DFT results

Crystal	Space group	System	Theory	Remark	Result
Ag1 Cd1	P-6m2, #187	superlattice with 3/3 periodicity	PBE	-	density of states within about 0.4 eV of the Fermi level 0.270 states/eV per atom; Drude plasma energy (mean over directions) 7.637 eV; Drude plasma energy (in the basal plane) 7.568 eV; Drude plasma energy (along c) 7.775 eV; resistivity times mean free path, ρλ (mean over directions) 10.92 10⁻¹⁶ Ω m²; resistivity times mean free path, ρλ (in the basal plane) 10.58 10⁻¹⁶ Ω m²
Hf1 Nb1 S8 Ta1 Zr1	P2/m, #10	superlattice with 1/1 periodicity	PBE+D3(BJ)	doubtful	density of states within about 0.4 eV of the Fermi level 0.369 states/eV per atom
Al1 Ga1 Nb6	Pm-3, #200	superlattice with 1/1 periodicity	BLYP	-	density of states within about 0.4 eV of the Fermi level 1.248 states/eV per atom
S2 Se1 Sn2 Te1	P3m1, #156	superlattice with 1/1 periodicity	r2SCAN+D3(BJ)	-	density of states within about 0.4 eV of the Fermi level 0.227 states/eV per atom
C4 Mo1 Si2 W1	P3m1, #156	superlattice with 1/1 periodicity	PW91	-	density of states within about 0.4 eV of the Fermi level 0.434 states/eV per atom
Al2 As1 P1	Pmmn, #59	superlattice with 2/2 periodicity	SCAN	-	density of states within about 0.4 eV of the Fermi level 0.280 states/eV per atom
face-centered cubic Pb	-	-	PBEsol	doubtful	density of states within about 0.4 eV of the Fermi level 0.502 states/eV per atom
Si2 Sn1	Imma, #74	-	RPBE	-	density of states within about 0.4 eV of the Fermi level 0.161 states/eV per atom